Computed values

Task: estimate the DFT (PBEsol) result for a (010)-oriented orthorhombic FeB$_4$ surface (t$_{film}$ = 5.3 Å) (remark: doubtful).
Answer: work function 5.94 eV

Task: estimate the DFT (PBE) result for a niobium-on-titanium substitution (Nb$_{\mathrm{Ti}}$) in a sheet of Ti$_3$SnS$_8$ (titanium tin sulfide) (substitution level 1/9).
Answer: work function 5.71 eV

Task: estimate the DFT (PBEsol) result for a (010)-oriented marcasite NaO$_2$ surface (t$_{film}$ = 8.3 Å).
Answer: work function 4.81 eV

Task: estimate the DFT (PBEsol) result for a (0001)-oriented intermetallic LiZn$_3$ surface in P6$_3$/mmc, hexagonal (t$_{film}$ = 8.6 Å).
Answer: work function 4.19 eV

Q: What does DFT (PBEsol) give for the (110) surface of CdSe (cadmium selenide) in Fm$\bar{3}$m, cubic (t$_{film}$ = 6.0 Å)?
A: The work function is 4.91 eV.

Q: What does DFT (PBE) give for the (100) surface of CoPdNi in I4mm (5.3 Å film)?
A: The work function is 4.57 eV.

Task: estimate the DFT-LDA result for a silicon-on-germanium substitution (Si$_{\mathrm{Ge}}$) in a sheet of Al$_2$PbGeI$_2$ (substitution level 1/4) (remark: doubtful).
Answer: work function 4.29 eV

Q: What does PBE+D3(BJ) give for a (010)-oriented ordered Mg$_{0.25}$Cd$_{0.75}$O surface in Amm2, orthorhombic (t$_{film}$ = 4.3 Å)?
A: The work function is 5.23 eV.